Simulation summary

gas-phase reaction Rh(acac)(COD) + SiH4 → RhH(SiH3)(acac)(COD), acac: acetylacetonate, cod: 1,5-cyclooctadiene by PBE0-D3(BJ)//ωB97X-D3(BJ) (remark: the same calculation in ωB97M-V missed its lab check on transition metals' reaction enthalpies; a species has a lower, rearranged form) → ΔH_rxn at 298 K 12.9 kJ mol⁻¹
COOH_ads → CO2_ads + H_ads on aluminum-terminated Al3Ti(110) by rev-vdW-DF2 (remark: this method missed its lab check; further bonds break past the saddle) → forward activation barrier from the adsorbed reactant 0.61 eV
N-adsorbed NiAl(100) (CsCl prototype, Al-terminated, one adsorbate atom per supercell), 131 Å² surface cell by r²SCAN → d_Al-N (mean, added atom–substrate bonds) 1.99 Å, d_Ni-N (mean, added atom–substrate bonds) 2.18 Å
diamond cubic Si, interstitial Si, charge 0 by r²SCAN (remark: such values missed their lab check; one k-point can split like atoms by about 0.3 eV; the frozen core may make Si's shifts 10 to 20% too large) → mean initial-state Si 2p binding energy shift of 4 atoms at 4.4 Å from the defect centre, relative to the pristine crystal 0.06 eV
shorted capacitor with tetragonal (P42/nmc) ZrO2(100) meeting the terminal Si plane of CoSi2(001) at both interfaces, 8 cation planes thick, clamped to the polar phase's lattice, pseudocubic indices, fourfold axis in the plane along the polar phase's long axis, fluorite-type CoSi2 strained to fit the film, abrupt single-domain model by r2SCAN+rVV10 (remark: not checked against measurements; the film's middle turned polar) → out-of-plane polarization Pz of the film's central structure, evaluated at zero field with cubic fluorite as the reference 0.0 μC/cm², electric displacement field at the center of the film 0.0 μC/cm², strain normal to the interface at the film's mid-thickness, taking bulk with the same in-plane lattice as zero -0.1 %
underdense amorphous InGaZnO4 of density 5.53 g/cm³, Ga atom (bonded to 4 O at 1.79 to 1.89 Å), defect-free, quenched sample 5 by r2SCAN with semicore states (remark: such values missed their lab check; a learned potential made the glass) → gallium-71 quadrupolar coupling C_Q -20.1 MHz
HI* + * → H* + I* on Si-terminated tetragonal MoSi2(112), with * a surface site by rev-vdW-DF2 (remark: this method missed its lab check) → forward activation barrier from the adsorbed reactant 0.05 eV, apparent activation barrier, referenced to the gas-phase reactant -0.28 eV
cubic CoSi2 in Fm-3m, No. 225, fluorite-type structure, in compression along [111], other stresses relaxed by r²SCAN → strain energy at 0.8% compressive strain 0.7 meV atom⁻¹, strain energy at 2% compressive strain 4.4 meV atom⁻¹, strain energy at 4% compressive strain 18.3 meV atom⁻¹, strain energy at 6% compressive strain 42.9 meV atom⁻¹